DFT results

HSE06 hybrid DFT run on TiMoPt4Ag2 in No. 115, on the lattice of TiMoCo4Ag2 finished: density of states within about 0.2 eV of the Fermi energy = 0.545 states/eV per atom
HSE06 hybrid DFT run on EuMg5 in No. 191 finished: density of states within about 0.2 eV of the Fermi energy = 0.522 states/eV per atom, DOS spin polarization near E_F = -4.50 %, maximum atom-resolved spin moment = 7.058 μB
r2SCAN+SOC run on ZrSi2 in No. 180 finished: density of states within about 0.2 eV of the Fermi energy = 0.403 states/eV per atom
r2SCAN meta-GGA run on Rh5Au in No. 123, on the lattice of Rh5Ni finished: density of states within about 0.2 eV of the Fermi energy = 1.141 states/eV per atom
r2SCAN meta-GGA run on Au3Mg in No. 139 finished: density of states within about 0.2 eV of the Fermi energy = 0.279 states/eV per atom, average band velocity magnitude at E_F = 12.33 10⁵ m/s, Voigt–Reuss–Hill shear modulus = 30.72 GPa, E_Hill = 85.24 GPa, elastic tensor component C11 = 152.4 GPa, elastic tensor component C12 = 104.8 GPa
GGA-PBEsol run on VNiGe in No. 189 finished: density of states within about 0.2 eV of the Fermi energy = 0.993 states/eV per atom, DOS spin polarization near E_F = 23.13 %, maximum atom-resolved spin moment = 0.503 μB, E − E(Pnma) = 24.67 meV per atom
GGA-PBEsol run on LiGa6Al in No. 123, at 10 GPa finished: density of states within about 0.2 eV of the Fermi energy = 0.313 states/eV per atom
DFT-LDA run on Ti2Mo2Ru in No. 139 finished: density of states within about 0.2 eV of the Fermi energy = 0.497 states/eV per atom
DFT-LDA run on Zr6RuSi2 in No. 189, on the lattice of Zr6RuGa2 finished: density of states within about 0.2 eV of the Fermi energy = 0.979 states/eV per atom
LAK run on Os2Fe4GaSn in No. 38, -1.2% biaxial strain in the (010) plane finished: density of states within about 0.2 eV of the Fermi energy = 0.428 states/eV per atom, DOS spin polarization near E_F = -20.50 %, maximum atom-resolved spin moment = 2.884 μB
DFT-LDA run on W2Ru5Ni in No. 38, +2% biaxial strain in the (001) plane, other dimensions held (remark: doubtful: the average over energy may be far from the value at the Fermi level itself, and can even change the other way) finished: density of states within about 0.2 eV of the Fermi energy = 0.755 states/eV per atom
HSEsol run on Mg7Sn in No. 225 finished: density of states within about 0.2 eV of the Fermi energy = 0.291 states/eV per atom
r2SCAN meta-GGA run on PdB in I41/amd finished: density of states within about 0.2 eV of the Fermi energy = 0.281 states/eV per atom
MS-B86bl run on Sc5Ni in No. 12, at 2 GPa finished: density of states within about 0.2 eV of the Fermi energy = 1.272 states/eV per atom
GGA-PBEsol run on CaNi2As2 in P4/nmm (remark: doubtful: the k-mesh, or the interpolation on it, may be too coarse) finished: density of states within about 0.2 eV of the Fermi energy = 0.598 states/eV per atom
LDA (VWN) run on Nb3Cr2Mo4 in No. 164 (remark: doubtful) finished: density of states within about 0.2 eV of the Fermi energy = 0.638 states/eV per atom
DFT-LDA run on Pt in No. 225, -3.6% uniaxial strain along [001] finished: density of states within about 0.2 eV of the Fermi energy = 1.809 states/eV per atom, average band velocity magnitude at E_F = 4.203 10⁵ m/s
SG4 run on Y3Au2Cu3 in No. 189 finished: density of states within about 0.2 eV of the Fermi energy = 0.799 states/eV per atom
r2SCAN meta-GGA run on La6FeBi2 in P-62m, on the lattice of Y6FeBi2 finished: density of states within about 0.2 eV of the Fermi energy = 1.466 states/eV per atom
optB88-vdW run on SnBiTe3 in No. 11 finished: density of states within about 0.2 eV of the Fermi energy = 0.463 states/eV per atom
SCAN+rVV10 run on WFe3Si2 in No. 123 finished: density of states within about 0.2 eV of the Fermi energy = 0.365 states/eV per atom
r2SCAN meta-GGA run on RhAgCuAl5 in No. 156 finished: density of states within about 0.2 eV of the Fermi energy = 0.301 states/eV per atom
HSE06 hybrid DFT run on Mg2Pt2ZnIn in No. 115, at 4 GPa finished: density of states within about 0.2 eV of the Fermi energy = 0.322 states/eV per atom
r2SCAN meta-GGA run on YPd2Zn in No. 51 finished: density of states within about 0.2 eV of the Fermi energy = 0.463 states/eV per atom
DFT-LDA run on Sc5Rh4Cu in No. 123 finished: density of states within about 0.2 eV of the Fermi energy = 0.440 states/eV per atom
r2SCAN+SOC run on MgNi2Ga in No. 225, on the lattice of MgPd2Ga finished: density of states within about 0.2 eV of the Fermi energy = 0.647 states/eV per atom, maximum atom-resolved spin moment = 0.356 μB, largest absolute orbital contribution to an atom's magnetic moment = 0.031 μB
DFT-LDA run on Na2CoS2 in No. 72 finished: density of states within about 0.2 eV of the Fermi energy = 0.732 states/eV per atom, DOS spin polarization near E_F = -82.80 %, maximum atom-resolved spin moment = 2.133 μB
r2SCAN meta-GGA run on SrIn in No. 166, started as CuPt type finished: density of states within about 0.2 eV of the Fermi energy = 0.876 states/eV per atom, average band velocity magnitude at E_F = 5.229 10⁵ m/s, elastic tensor component C11 = 31.28 GPa, elastic tensor component C12 = 15.23 GPa, elastic tensor component C13 = 18.71 GPa, elastic tensor component C33 = 62.18 GPa
r2SCAN meta-GGA run on Mn3Co5Ni2 in No. 156, on the lattice of Mn3Co5Pd2 (remark: doubtful) finished: density of states within about 0.2 eV of the Fermi energy = 0.953 states/eV per atom, maximum atom-resolved spin moment = 3.485 μB
vdW-DF-cx run on Y2TaMoCSi2 in No. 8 finished: density of states within about 0.2 eV of the Fermi energy = 0.408 states/eV per atom
GGA-PBEsol run on ZrNbGa in No. 139, +1% uniaxial strain along [110] finished: density of states within about 0.2 eV of the Fermi energy = 0.818 states/eV per atom, E_strain = 1.340 meV per atom, uniaxial stress (tension positive) = 2.548 GPa
revTPSS run on CoIrAl2 in No. 139, on the lattice of CoNiAl2 finished: density of states within about 0.2 eV of the Fermi energy = 0.353 states/eV per atom